compound & symmetry & functional & result \\
\hline
ScZnAlO4 & R3m, rhombohedral & AM05 & electron effective mass m* 0.32 m_0 \\
Ba2HfNbO6 & P4/mmm, tetragonal & AM05 & average DOS within approximately ±0.2 eV of the Fermi level 0.213 states/eV per atom \\